{"formula": "amorphous SiO2 surface with an OH density of 4.1 nm⁻²", "case": "reaction O-H* + RuCp2 → O-Ru(C5H5)* + CpH (RuCp2 = bis(cyclopentadienyl)ruthenium) at a full inhibitor layer of trimethoxy(propyl)silane (bound by Si(nPr)(OMe)3 + H* → SiC5H13O2* + CH4O; 2.8 per nm²), less one molecule per cell,, in-plane cell area 1.45 nm², pressure of the gas 10 Pa", "xc": "transition-state theory on rev-vdW-DF2//r²SCAN+rVV10", "remark": "not checked against measurements; one patch of a glass that a learned potential made; the slab has a lower form; with estimated vibrations", "Arrhenius activation energy of the reaction from the adsorbed state (250 °C) [eV]": 2.53, "log10 of the rate constant of the reaction from the adsorbed state in s⁻¹ (250 °C)": -12.8, "log10 of the reverse rate constant in s⁻¹ (250 °C)": 5.1, "Arrhenius activation energy of desorption of the gaseous product (250 °C) [eV]": 0.81, "log10 of the rate constant of desorption of the gaseous product in s⁻¹ (250 °C)": 10.2, "log10 of the reaction probability per collision (250 °C)": -23.8}
{"formula": "reaction Hf(N(CH3)2)2* + H* → Hf(N(CH3)2)* + HN(CH3)2* on Si-terminated HfSi(210) (axes b < c < a)", "xc": "r²SCAN+rVV10//rev-vdW-DF2", "remark": "the same calculation in rev-vdW-DF2 missed its lab check; a lower minimum lies just before the saddle; no saddle was found on the path", "energy of the proposed path's top above the separately adsorbed reactants [eV]": 1.34}